Relaxed structures from a DFT study of Se on Ge's site at the 30° Shockley partial in Ge (Fd-3m)

They can include metastable forms and reference structures, such as a clean host or a free molecule. Learned potentials proposed many of the starting structures, and made any amorphous part.

The defect in the perfect supercell (Ge575Se, charge +2), relaxed in r2SCAN:
576
Lattice="20.8635 -19.6703 0 20.8635 19.6703 0 0 0 16.0607" pbc="T T T"
Ge 20.864 -17.208 0.001
Ge 23.183 -16.391 0.001
Ge 16.227 -13.929 0.001
Ge 23.178 -13.933 0.001
Ge 18.545 -13.112 0.001
Ge 25.497 -13.116 0.002
Ge 11.591 -10.653 0.001
Ge 18.543 -10.654 0.001
Ge 25.49 -10.659 0.001
Ge 13.909 -9.834 0.001
Ge 20.861 -9.834 0.001
Ge 27.81 -9.841 0.007
Ge 13.908 -7.376 0.001
Ge 20.859 -7.376 0.001
Ge 9.274 -6.557 0.001
Ge 16.226 -6.556 0.001
Ge 23.177 -6.555 0.002
Ge 30.122 -6.534 0.043
Ge 9.273 -4.099 0.001
Ge 16.226 -4.098 0.001
Ge 23.174 -4.097 0.001
Ge 30.111 -4.08 0.003
Ge 37.107 -4.079 0.02
Ge 4.641 -3.278 0.001
Ge 11.591 -3.28 0.001
Ge 18.543 -3.278 0.001
Ge 25.49 -3.273 0.003
Ge 32.428 -3.273 0.043
Ge 4.638 -0.82 0.001
Ge 11.59 -0.822 0.001
Ge 18.544 -0.82 0.001
Ge 25.494 -0.816 0.001
Ge 39.414 -0.811 0.004
Ge 0.006 0.005 0.001
Ge 6.955 -0.002 0.001
Ge 13.908 -0.004 0.001
Ge 20.861 0 0.001
Ge 27.81 0.007 0.003
Ge 34.776 0.01 0.007
Ge 6.952 2.456 0.001
Ge 13.909 2.454 0.002
Ge 20.864 2.458 0.001
Ge 27.816 2.464 0.001
Ge 34.773 2.469 0.001
Ge 9.271 3.271 0.001
Ge 16.227 3.272 0.002
Ge 23.18 3.279 0.001
Ge 30.133 3.282 0.002
Ge 37.093 3.283 0.002
Ge 9.267 5.729 0.004
Ge 16.233 5.73 0.003
Ge 23.184 5.737 0.002
Ge 30.136 5.741 0.001
Ge 11.588 6.535 0.002
Ge 18.549 6.55 0.002
Ge 25.501 6.558 0.001
Ge 32.454 6.56 0.001
Ge 11.579 8.994 0.02
Ge 18.557 9.007 0.005
Ge 25.503 9.015 0.001
Ge 20.872 9.834 0.002
Ge 27.82 9.835 0.001
Ge 20.872 12.291 0.003
Ge 27.82 12.293 0.001
Ge 23.189 13.115 0.002
Ge 23.187 15.573 0.002
Ge 18.565 16.402 0.003
Ge 13.982 12.242 0.125
Ge 19.707 -16.388 2.009
Ge 19.703 -13.931 2.009
Ge 26.654 -13.937 2.009
Ge 15.068 -13.111 2.009
Ge 22.022 -13.113 2.009
Ge 15.067 -10.653 2.008
Ge 22.018 -10.655 2.008
Ge 28.966 -10.664 2.014
Ge 10.432 -9.834 2.009
Ge 17.385 -9.834 2.009
Ge 24.336 -9.835 2.01
Ge 10.432 -7.376 2.009
Ge 17.384 -7.376 2.008
Ge 24.337 -7.378 2.006
Ge 31.281 -7.393 2.029
Ge 12.75 -6.557 2.009
Ge 19.702 -6.555 2.009
Ge 26.655 -6.552 2.013
Ge 33.581 -6.534 2.042
Ge 5.798 -4.099 2.009
Ge 12.749 -4.099 2.009
Ge 19.701 -4.097 2.009
Ge 26.649 -4.095 2.01
Ge 33.624 -4.08 2.029
Ge 8.115 -3.279 2.008
Ge 15.067 -3.28 2.009
Ge 22.018 -3.276 2.009
Ge 28.963 -3.268 2.021
Ge 35.94 -3.263 2.021
Ge 1.162 -0.817 2.009
Ge 8.113 -0.821 2.009
Ge 15.067 -0.822 2.009
Ge 22.019 -0.819 2.009
Ge 28.971 -0.811 2.01
Ge 35.937 -0.806 2.014
Ge 3.48 0 2.009
Ge 10.431 -0.004 2.008
Ge 17.384 -0.002 2.009
Ge 24.336 0.003 2.01
Ge 31.29 0.002 2.013
Ge 38.256 0.008 2.011
Ge 3.476 2.458 2.009
Ge 10.43 2.454 2.009
Ge 17.387 2.456 2.009
Ge 24.339 2.461 2.009
Ge 31.297 2.463 2.006
Ge 38.252 2.466 2.01
Ge 5.794 3.275 2.009
Ge 12.749 3.27 2.009
Ge 19.704 3.276 2.009
Ge 26.656 3.281 2.009
Ge 33.613 3.283 2.01
Ge 12.749 5.729 2.013
Ge 19.708 5.734 2.01
Ge 26.659 5.739 2.009
Ge 33.614 5.742 2.008
Ge 8.109 6.548 2.011
Ge 15.065 6.55 2.006
Ge 22.025 6.556 2.009
Ge 28.977 6.558 2.009
Ge 15.078 9.015 2.022
Ge 22.028 9.013 2.01
Ge 28.978 9.016 2.009
Ge 10.421 9.822 2.021
Ge 17.395 9.829 2.008
Ge 24.344 9.835 2.009
Ge 17.39 12.285 2.022
Ge 24.344 12.293 2.009
Ge 19.71 13.118 2.006
Ge 26.662 13.114 2.009
Ge 19.712 15.576 2.013
Ge 22.03 16.395 2.009
Ge 20.864 -17.209 4.016
Ge 23.182 -16.392 4.016
Ge 16.227 -13.929 4.016
Ge 23.179 -13.934 4.016
Ge 18.546 -13.111 4.016
Ge 25.496 -13.116 4.017
Ge 11.591 -10.653 4.016
Ge 18.544 -10.653 4.016
Ge 25.493 -10.658 4.017
Ge 13.909 -9.834 4.016
Ge 20.861 -9.834 4.016
Ge 27.81 -9.838 4.02
Ge 13.909 -7.376 4.016
Ge 20.862 -7.376 4.015
Ge 27.809 -7.38 4.019
Ge 9.273 -6.557 4.016
Ge 16.227 -6.556 4.016
Ge 23.18 -6.555 4.016
Ge 30.123 -6.551 4.028
Ge 9.273 -4.099 4.016
Ge 16.226 -4.098 4.016
Ge 23.176 -4.097 4.016
Ge 30.131 -4.094 4.02
Ge 37.1 -4.093 4.023
Ge 4.64 -3.278 4.016
Ge 11.591 -3.28 4.016
Ge 18.543 -3.278 4.017
Ge 25.492 -3.275 4.018
Ge 32.445 -3.267 4.028
Ge 4.637 -0.82 4.016
Ge 11.59 -0.822 4.016
Ge 18.544 -0.819 4.017
Ge 25.496 -0.817 4.016
Ge 32.456 -0.81 4.02
Ge 39.413 -0.814 4.018
Ge 0.004 0.004 4.016
Ge 6.955 -0.002 4.016
Ge 13.908 -0.004 4.016
Ge 20.861 0 4.017
Ge 27.812 0.005 4.018
Ge 34.773 0.009 4.02
Ge 6.952 2.456 4.016
Ge 13.909 2.454 4.017
Ge 20.863 2.458 4.017
Ge 27.816 2.463 4.016
Ge 34.774 2.467 4.017
Ge 9.271 3.273 4.016
Ge 16.225 3.277 4.015
Ge 23.18 3.279 4.017
Ge 30.135 3.28 4.016
Ge 37.092 3.284 4.017
Ge 9.269 5.731 4.018
Ge 16.229 5.737 4.016
Ge 23.183 5.737 4.017
Ge 30.137 5.739 4.015
Ge 11.587 6.547 4.018
Ge 18.547 6.553 4.016
Ge 25.5 6.558 4.017
Ge 32.454 6.559 4.016
Ge 11.589 9.005 4.023
Ge 18.552 9.011 4.019
Ge 25.502 9.015 4.017
Ge 13.904 9.829 4.021
Ge 20.868 9.835 4.016
Ge 27.82 9.835 4.017
Ge 13.922 12.284 4.027
Ge 20.865 12.292 4.016
Ge 27.819 12.293 4.017
Ge 16.232 13.12 4.021
Ge 23.183 13.115 4.015
Ge 23.185 15.573 4.017
Ge 18.553 16.399 4.018
Ge 19.706 -16.389 6.024
Ge 19.703 -13.931 6.024
Ge 26.655 -13.937 6.024
Ge 15.068 -13.11 6.024
Ge 22.021 -13.113 6.024
Ge 15.068 -10.652 6.024
Ge 22.018 -10.655 6.024
Ge 28.971 -10.662 6.024
Ge 10.432 -9.835 6.024
Ge 17.386 -9.834 6.024
Ge 24.336 -9.835 6.024
Ge 10.432 -7.377 6.024
Ge 17.386 -7.376 6.024
Ge 24.335 -7.378 6.024
Ge 31.292 -7.382 6.024
Ge 12.75 -6.557 6.023
Ge 19.705 -6.555 6.024
Ge 26.65 -6.554 6.024
Ge 33.603 -6.55 6.025
Ge 5.797 -4.099 6.024
Ge 12.749 -4.099 6.024
Ge 19.702 -4.098 6.024
Ge 26.652 -4.096 6.024
Ge 33.618 -4.093 6.024
Ge 8.115 -3.28 6.024
Ge 15.067 -3.279 6.024
Ge 22.018 -3.277 6.024
Ge 28.967 -3.271 6.024
Ge 35.933 -3.269 6.024
Ge 1.162 -0.818 6.024
Ge 8.113 -0.822 6.024
Ge 15.067 -0.821 6.024
Ge 22.02 -0.819 6.024
Ge 28.974 -0.814 6.024
Ge 35.936 -0.811 6.024
Ge 3.479 0 6.024
Ge 10.431 -0.004 6.024
Ge 17.383 0.001 6.024
Ge 24.337 0.002 6.024
Ge 31.29 0.008 6.024
Ge 38.254 0.007 6.024
Ge 3.476 2.458 6.024
Ge 10.43 2.454 6.024
Ge 17.385 2.461 6.024
Ge 24.34 2.46 6.024
Ge 31.296 2.465 6.024
Ge 38.252 2.464 6.024
Ge 5.794 3.276 6.024
Ge 12.748 3.272 6.024
Ge 19.703 3.277 6.024
Ge 26.657 3.281 6.024
Ge 33.613 3.284 6.024
Ge 12.75 5.73 6.024
Ge 19.706 5.735 6.024
Ge 26.66 5.739 6.024
Ge 33.614 5.742 6.024
Ge 8.109 6.551 6.024
Ge 15.066 6.551 6.024
Ge 22.023 6.557 6.024
Ge 28.978 6.556 6.024
Ge 15.075 9.009 6.024
Ge 22.026 9.014 6.024
Ge 28.979 9.015 6.024
Ge 10.424 9.831 6.024
Ge 17.389 9.833 6.024
Ge 24.343 9.836 6.024
Ge 17.395 12.29 6.024
Ge 24.339 12.293 6.024
Ge 19.71 13.117 6.024
Ge 26.658 13.114 6.024
Ge 19.711 15.574 6.024
Ge 22.028 16.395 6.024
Ge 20.864 -17.209 8.031
Ge 23.182 -16.391 8.031
Ge 16.227 -13.929 8.031
Ge 23.179 -13.934 8.031
Ge 18.546 -13.111 8.031
Ge 25.496 -13.116 8.03
Ge 11.591 -10.653 8.031
Ge 18.544 -10.653 8.031
Ge 25.493 -10.658 8.03
Ge 13.909 -9.834 8.031
Ge 20.861 -9.834 8.031
Ge 27.81 -9.838 8.028
Ge 13.909 -7.376 8.031
Ge 20.862 -7.376 8.033
Ge 27.809 -7.38 8.029
Ge 9.273 -6.557 8.03
Ge 16.227 -6.556 8.031
Ge 23.18 -6.555 8.032
Ge 30.123 -6.551 8.02
Ge 9.273 -4.099 8.031
Ge 16.226 -4.098 8.031
Ge 23.176 -4.097 8.031
Ge 30.131 -4.094 8.028
Ge 37.1 -4.093 8.025
Ge 4.64 -3.278 8.031
Ge 11.591 -3.28 8.031
Ge 18.543 -3.278 8.031
Ge 25.492 -3.275 8.03
Ge 32.445 -3.267 8.02
Ge 4.637 -0.82 8.031
Ge 11.59 -0.822 8.031
Ge 18.544 -0.819 8.031
Ge 25.496 -0.817 8.032
Ge 32.456 -0.81 8.029
Ge 39.413 -0.814 8.03
Ge 0.004 0.004 8.031
Ge 6.955 -0.002 8.031
Ge 13.908 -0.004 8.031
Ge 20.861 0 8.031
Ge 27.812 0.005 8.03
Ge 34.773 0.009 8.028
Ge 6.952 2.456 8.031
Ge 13.909 2.454 8.03
Ge 20.863 2.458 8.031
Ge 27.817 2.463 8.031
Ge 34.774 2.467 8.03
Ge 9.271 3.273 8.031
Ge 16.225 3.277 8.033
Ge 23.18 3.279 8.031
Ge 30.135 3.28 8.032
Ge 37.092 3.284 8.031
Ge 9.269 5.73 8.03
Ge 16.229 5.737 8.032
Ge 23.183 5.737 8.031
Ge 30.137 5.738 8.033
Ge 11.587 6.547 8.029
Ge 18.547 6.553 8.032
Ge 25.5 6.558 8.031
Ge 32.454 6.559 8.031
Ge 11.589 9.005 8.024
Ge 18.552 9.011 8.028
Ge 25.502 9.015 8.031
Ge 13.904 9.828 8.027
Ge 20.868 9.835 8.032
Ge 27.819 9.835 8.031
Ge 13.923 12.284 8.023
Ge 20.865 12.292 8.032
Ge 27.819 12.293 8.03
Ge 16.232 13.12 8.027
Ge 23.183 13.116 8.033
Ge 23.185 15.573 8.031
Ge 18.553 16.399 8.03
Ge 19.707 -16.388 10.038
Ge 19.703 -13.931 10.039
Ge 26.654 -13.937 10.038
Ge 15.068 -13.111 10.039
Ge 22.022 -13.113 10.038
Ge 15.067 -10.653 10.039
Ge 22.018 -10.655 10.039
Ge 28.966 -10.664 10.034
Ge 10.432 -9.834 10.039
Ge 17.385 -9.834 10.039
Ge 24.336 -9.835 10.037
Ge 10.432 -7.376 10.038
Ge 17.384 -7.376 10.039
Ge 24.337 -7.378 10.041
Ge 31.282 -7.393 10.019
Ge 12.75 -6.557 10.038
Ge 19.702 -6.555 10.038
Ge 26.655 -6.553 10.035
Ge 33.581 -6.534 10.008
Ge 5.798 -4.099 10.038
Ge 12.749 -4.099 10.039
Ge 19.701 -4.097 10.039
Ge 26.649 -4.095 10.038
Ge 33.624 -4.08 10.019
Ge 8.115 -3.279 10.039
Ge 15.067 -3.28 10.039
Ge 22.018 -3.276 10.038
Ge 28.963 -3.268 10.027
Ge 35.94 -3.263 10.026
Ge 1.162 -0.817 10.038
Ge 8.113 -0.821 10.039
Ge 15.067 -0.822 10.038
Ge 22.019 -0.819 10.039
Ge 28.971 -0.811 10.038
Ge 35.937 -0.806 10.034
Ge 3.48 0 10.039
Ge 10.431 -0.004 10.039
Ge 17.384 -0.002 10.039
Ge 24.336 0.003 10.038
Ge 31.291 0.002 10.035
Ge 38.256 0.008 10.037
Ge 3.476 2.458 10.038
Ge 10.43 2.454 10.038
Ge 17.387 2.456 10.038
Ge 24.339 2.461 10.039
Ge 31.297 2.463 10.041
Ge 38.252 2.466 10.038
Ge 5.795 3.275 10.038
Ge 12.749 3.27 10.038
Ge 19.704 3.276 10.039
Ge 26.656 3.281 10.038
Ge 33.613 3.283 10.037
Ge 12.749 5.728 10.035
Ge 19.708 5.734 10.038
Ge 26.659 5.739 10.039
Ge 33.614 5.742 10.039
Ge 8.109 6.548 10.036
Ge 15.065 6.55 10.042
Ge 22.025 6.555 10.039
Ge 28.977 6.558 10.039
Ge 15.078 9.014 10.027
Ge 22.028 9.013 10.038
Ge 28.978 9.016 10.039
Ge 10.421 9.822 10.026
Ge 17.395 9.829 10.04
Ge 24.344 9.835 10.039
Ge 17.39 12.285 10.027
Ge 24.344 12.293 10.038
Ge 19.711 13.119 10.043
Ge 26.662 13.114 10.038
Ge 19.712 15.576 10.035
Ge 22.03 16.395 10.039
Ge 13.981 12.244 11.926
Ge 20.864 -17.208 12.046
Ge 23.183 -16.391 12.046
Ge 16.227 -13.929 12.046
Ge 23.178 -13.933 12.046
Ge 18.545 -13.112 12.046
Ge 25.497 -13.116 12.046
Ge 11.591 -10.653 12.046
Ge 18.543 -10.654 12.046
Ge 25.49 -10.659 12.046
Ge 13.909 -9.834 12.046
Ge 20.86 -9.834 12.046
Ge 27.81 -9.841 12.041
Ge 13.908 -7.376 12.046
Ge 20.859 -7.376 12.046
Ge 9.274 -6.557 12.046
Ge 16.226 -6.556 12.046
Ge 23.176 -6.555 12.045
Ge 30.122 -6.534 12.004
Ge 9.273 -4.099 12.046
Ge 16.226 -4.098 12.046
Ge 23.175 -4.097 12.046
Ge 30.11 -4.08 12.045
Ge 37.107 -4.079 12.028
Ge 4.641 -3.278 12.046
Ge 11.591 -3.28 12.046
Ge 18.543 -3.278 12.046
Ge 25.49 -3.273 12.044
Ge 32.428 -3.273 12.005
Ge 4.638 -0.82 12.046
Ge 11.59 -0.822 12.046
Ge 18.544 -0.82 12.046
Ge 25.494 -0.816 12.046
Ge 39.414 -0.811 12.044
Ge 0.006 0.005 12.046
Ge 6.956 -0.002 12.046
Ge 13.908 -0.004 12.046
Ge 20.861 0 12.046
Ge 27.81 0.007 12.045
Ge 34.776 0.009 12.041
Ge 6.952 2.456 12.046
Ge 13.909 2.454 12.046
Ge 20.864 2.458 12.046
Ge 27.816 2.464 12.046
Ge 34.773 2.469 12.046
Ge 9.271 3.271 12.046
Ge 16.227 3.272 12.046
Ge 23.18 3.279 12.046
Ge 30.133 3.282 12.046
Ge 37.093 3.283 12.046
Ge 9.267 5.729 12.044
Ge 16.233 5.73 12.045
Ge 23.184 5.736 12.046
Ge 30.136 5.741 12.046
Ge 11.588 6.535 12.045
Ge 18.549 6.55 12.046
Ge 25.5 6.558 12.046
Ge 32.454 6.56 12.046
Ge 11.579 8.994 12.027
Ge 18.557 9.007 12.043
Ge 25.503 9.015 12.046
Ge 20.872 9.834 12.046
Ge 27.82 9.835 12.046
Ge 20.872 12.291 12.044
Ge 27.82 12.293 12.046
Ge 23.189 13.115 12.046
Ge 23.187 15.573 12.046
Ge 18.565 16.402 12.045
Ge 27.802 -7.385 12.053
Ge 32.458 -0.802 12.053
Ge 13.901 9.787 12.059
Ge 16.271 13.138 12.059
Ge 19.705 -16.392 14.054
Ge 19.701 -13.933 14.054
Ge 26.655 -13.933 14.054
Ge 15.068 -13.11 14.054
Ge 22.02 -13.114 14.054
Ge 15.067 -10.652 14.054
Ge 22.017 -10.656 14.054
Ge 28.958 -10.656 14.054
Ge 10.432 -9.834 14.054
Ge 17.385 -9.834 14.054
Ge 24.335 -9.836 14.054
Ge 10.432 -7.376 14.054
Ge 17.384 -7.376 14.054
Ge 24.33 -7.379 14.054
Ge 31.151 -7.428 14.054
Ge 12.75 -6.557 14.054
Ge 19.702 -6.555 14.054
Ge 26.647 -6.551 14.054
Se 33.614 -6.557 14.055
Ge 5.798 -4.099 14.054
Ge 12.749 -4.099 14.054
Ge 19.701 -4.098 14.054
Ge 26.644 -4.094 14.054
Ge 33.614 -3.945 14.054
Ge 8.115 -3.28 14.054
Ge 15.067 -3.28 14.054
Ge 22.017 -3.276 14.054
Ge 28.957 -3.265 14.055
Ge 35.982 -3.272 14.054
Ge 1.163 -0.816 14.054
Ge 8.113 -0.822 14.054
Ge 15.067 -0.822 14.054
Ge 22.019 -0.819 14.054
Ge 28.968 -0.807 14.054
Ge 35.927 -0.801 14.054
Ge 3.482 0.002 14.054
Ge 10.432 -0.004 14.054
Ge 17.384 -0.002 14.054
Ge 24.336 0.003 14.054
Ge 31.286 0.009 14.055
Ge 38.257 0.002 14.054
Ge 3.478 2.461 14.054
Ge 10.43 2.454 14.054
Ge 17.387 2.456 14.054
Ge 24.339 2.461 14.054
Ge 31.295 2.469 14.054
Ge 38.248 2.463 14.054
Ge 5.797 3.277 14.054
Ge 12.749 3.268 14.054
Ge 19.704 3.275 14.054
Ge 26.656 3.282 14.054
Ge 33.613 3.284 14.054
Ge 12.75 5.727 14.054
Ge 19.709 5.733 14.054
Ge 26.659 5.739 14.054
Ge 33.613 5.742 14.054
Ge 8.115 6.549 14.054
Ge 15.07 6.536 14.054
Ge 22.026 6.555 14.054
Ge 28.977 6.558 14.054
Ge 15.092 8.995 14.054
Ge 22.029 9.013 14.054
Ge 28.978 9.016 14.054
Ge 10.442 9.786 14.054
Ge 17.404 9.823 14.054
Ge 24.345 9.835 14.054
Ge 17.414 12.279 14.054
Ge 24.344 12.293 14.054
Ge 19.725 13.119 14.054
Ge 26.662 13.114 14.054
Ge 19.715 15.576 14.054
Ge 22.033 16.396 14.054
Ge 13.901 9.786 16.05
Ge 16.271 13.138 16.05
Ge 27.802 -7.385 16.056
Ge 32.457 -0.802 16.057
